Within r2SCAN molecular dynamics, one impact of a neutral 14.3 eV Xe atom on uncovered Pt(111) substrate (incident at 45° from the normal, on a line that passes 0.70 Å from Pt at the top and 1.57 Å from Pt at the top, slab at 0 K) (remark: not checked against measurements; one trajectory, not a mean) is found to have a N_broken (slab bonds, final) of 0.00.

Within HSE06 + Boltzmann transport with a constant mean free path, Ru2BaP2 (#139) (r2SCAN structure) (remark: the same calculation in r2SCAN missed its lab check) is found to have a low-field Hall coefficient R0 for H ∥ a at T = 295 K of 6.74 ×10⁻¹⁰ m³/C, a low-field ordinary Hall coeff. (295 K, B ∥ c, n-type negative) of -7.17 ×10⁻¹⁰ m³/C and an ordinary Hall coefficient R0 in the weak-field limit at 295 K, averaged over directions (negative for electron-like carriers) of 2.10 ×10⁻¹⁰ m³/C.

Within transition-state theory on rev-vdW-DF2//r2SCAN+rVV10, the reaction [C4H9O3P]H* + MoO2Cl2 → [C4H9O3P]MoO2Cl* + HCl at a full inhibitor layer of butylphosphonic acid (bound by BuPO3H2 + OH* → PC4H10O3* + H2O; 3.4 per nm²) on amorphous MoO3 with 4.1 OH per nm² (a model of molybdenum's native oxide) (1.46 nm² cell, gas at 10 Pa) (remark: not checked against measurements; a chelated product may be lower; from a constrained structure, not a true saddle; one patch of a glass that a learned potential made; with estimated vibrations) is found to have a log10 of the net turnover frequency in s⁻¹ at 250 °C, neglecting competing reactions of -1.1, a log10 of the net turnover frequency in s⁻¹ at 400 °C, neglecting competing reactions of -1.1 and a log10 of the net turnover frequency in s⁻¹ at 550 °C, neglecting competing reactions of -1.1.

Within DD-PBE0 on HSE06 geometries, the Os_{i} defect in Si (charge 0, spin 1, about Td symmetry, nucleus: Si with 4 Si at 2.35 to 2.36 Å, 5.95 Å from the atom with the most spin, mean of 12 alike) is found to have a local spin population from Voronoi analysis of 0.008 electrons.

Within PBE0-D3(BJ)//ωB97X-D3(BJ), the H⁻ + InBr⁺ ion-pair channel of gas-phase InHBr under electron impact (remark: not checked against measurements) is found to have a thermochemical threshold Eth(0 K) of 9.37 eV.

Within binary-encounter-Bethe (BEB) theory on Hartree-Fock orbitals with an ωB97M-V threshold, gaseous La(SH)2 (name: bis(sulfanyl)lanthanum) (remark: not checked against measurements; Hartree-Fock's electronic state may differ from DFT's) is found to have a peak electron-impact TICS of 15.2 Å² and an electron energy at the peak of the ionisation cross section of 54 eV.

An O atom (neighbours In at 2.03 Å (which has 5 O), In at 2.10 Å (6 O), In at 2.10 Å (6 O)) in amorphous In-Ga oxide (In:Ga = 3:1) (defect-free, quenched sample 4, 1 eV broadening, energy scale calibrated to ZnO's measured peak) was studied in r2SCAN with half a core hole (remark: not checked against measurements; a learned potential made the glass), where its O K-edge absorption cross section at the 1st of 2 peaks equals 0.80 Mb and its O K-edge XAS intensity at the top of peak 2 of 2 (as a cross section) equals 1.14 Mb.

Within ωB97M-V//ωB97X-D3(BJ), gaseous MoH (name: molybdenum monohydride) (remark: not checked against measurements; a ground state's spin is unsure) is found to have an adiabatic electron affinity (EA_a) of 0.53 eV and a vertical photodetachment energy of the anion of 0.53 eV.